Compound	Symmetry	Case	Theory	Theoretical band gap [eV]
rhombohedral Co<sub>5</sub>In<sub>2</sub>Ni	R3m	-	r²SCAN	0.00
tetragonal LiZrNiIn	P4<sub>2</sub>22	-	HISS+SOC	0.00
Cr4Cu2CN	Pmm2	-1.5% uniaxial strain along [001]	GGA-PBEsol	0.00
orthorhombic Ga<sub>2</sub>STe<sub>2</sub>	Imm2	-0.75% equibiaxial strain in (100)	HSE	2.32